Formula  Space group  Case  Functional  Result
α-Si3N4  P31c  (0001)-plane biaxial strain: +1%  GFN1-xTB (tight binding)  strain energy Es 2.474 meV atom⁻¹; half-trace of the in-plane stress tensor (compression negative) 3.489 GPa
MoS2  -  sheet, +1% uniaxial strain along a shortest lattice vector  REBO (force field)  strain energy Es 1.260 meV atom⁻¹; 2D uniaxial stress σ (positive in tension) 1.391 N/m
TiMoSi4  Amm2  +2% biaxial strain in the (001) plane  PET-MAD-S 1.6 (machine-learned potential)  strain energy Es 10.56 meV atom⁻¹; half-trace of the in-plane stress tensor (compression negative) 6.185 GPa
VCl3  -  free-standing 2D crystal, strained +3% along both in-plane axes  PET-OMat-S (machine-learned potential)  strain energy Es 8.331 meV atom⁻¹; mean in-plane 2D stress (positive = tensile) 1.062 N/m
HfTi3O8  C222  +2.25% uniaxial strain along [100], other dimensions held  DFT-LDA  strain energy Es 5.821 meV atom⁻¹; axial stress under uniaxial loading (tensile positive) 6.957 GPa
TaW2MoP4  Cm  (001)-plane biaxial strain: +0.8%  PET-OMAD-S (machine-learned potential)  strain energy Es 2.467 meV atom⁻¹; half-trace of the in-plane stress tensor (compression negative) 3.424 GPa
GdFeO3-type LaTiO3  -  (001)-plane biaxial strain: +1.5%  PET-OMat-S (machine-learned potential)  strain energy Es 3.968 meV atom⁻¹; half-trace of the in-plane stress tensor (compression negative) 3.342 GPa
In2Ga2Se3Te  Cm  +1% biaxial strain in the (100) plane  DFT-LDA  strain energy Es 1.496 meV atom⁻¹; half-trace of the in-plane stress tensor (compression negative) 0.866 GPa
InAlGa2As2Bi2  Pm  +2.4% [001]/[010] shear strain  PET-OMat-S+D3(BJ) (machine-learned potential)  strain energy Es 1.098 meV atom⁻¹; shear stress τ 0.532 GPa
ZrTi3O8  P2/m  -3% (010) biaxial strain, out-of-plane dimension fixed  SevenNet-l3i5+D3(BJ) (machine-learned potential)  strain energy Es 30.05 meV atom⁻¹; half-trace of the in-plane stress tensor (compression negative) -14.18 GPa
KLaRu2O6  Amm2  (001)-plane biaxial strain: +1.5%  GGA-PBEsol  strain energy Es 5.738 meV atom⁻¹; half-trace of the in-plane stress tensor (compression negative) 5.113 GPa
NiAl  C2/m  (010)-plane biaxial strain: +2%  EAM (force field)  strain energy Es 9.296 meV atom⁻¹; half-trace of the in-plane stress tensor (compression negative) 5.995 GPa
NaLiPd6  C2/m  (001)-plane biaxial strain: +2%  PET-OMat-S (machine-learned potential)  strain energy Es 4.326 meV atom⁻¹; half-trace of the in-plane stress tensor (compression negative) 2.104 GPa
MgCdSn2O6  R3  (0001)-plane biaxial strain: +1%  MACE-MPA-0 (machine-learned potential)  strain energy Es 2.355 meV atom⁻¹; half-trace of the in-plane stress tensor (compression negative) 3.043 GPa
4H-ZnS  -  (0001)-plane biaxial strain: -1.5%  PBE+D3(BJ)  strain energy Es 3.566 meV atom⁻¹; half-trace of the in-plane stress tensor (compression negative) -2.215 GPa
W2MoO9  Cmmm  +2% axial strain in the [100] direction  PET-OMat-S (machine-learned potential)  strain energy Es 6.409 meV atom⁻¹; axial stress under uniaxial loading (tensile positive) 6.527 GPa
SnSiO4  P6_3  (0001)-plane biaxial strain: -2%  GGA-PBE  strain energy Es 2.817 meV atom⁻¹; half-trace of the in-plane stress tensor (compression negative) -1.047 GPa
wurtzite-stannite Cu2ZnSiS4  -  (001)-plane biaxial strain: -1.2%  GGA-PBEsol  strain energy Es 2.900 meV atom⁻¹; half-trace of the in-plane stress tensor (compression negative) -2.091 GPa
3C-GeC  -  +3.6% axial strain in the [111] direction  GGA-PBE  strain energy Es 18.93 meV atom⁻¹; axial stress under uniaxial loading (tensile positive) 13.43 GPa
Hg2SeTe  P-4m2  -3% uniaxial strain along [001]  revTPSS  strain energy Es 1.548 meV atom⁻¹; axial stress under uniaxial loading (tensile positive) -0.498 GPa
Hg4TeSe3  P-43m  +1% biaxial strain in the (001) plane  PET-OMat-S (machine-learned potential)  strain energy Es 0.767 meV atom⁻¹; half-trace of the in-plane stress tensor (compression negative) 0.380 GPa
Hf3S2Se3Te  P3m1  +1.2% biaxial strain in the (0001) plane  r2SCAN+D3(BJ)  strain energy Es 2.992 meV atom⁻¹; half-trace of the in-plane stress tensor (compression negative) 1.681 GPa
Sc3InN4  P4/mmm  -1% axial strain in the [100] direction  GGA-PBEsol  strain energy Es 1.415 meV atom⁻¹; axial stress under uniaxial loading (tensile positive) -3.746 GPa
AgBr  F-43m  +0.5% biaxial strain in the (001) plane  SevenNet-0 (machine-learned potential)  strain energy Es 0.054 meV atom⁻¹; half-trace of the in-plane stress tensor (compression negative) 0.054 GPa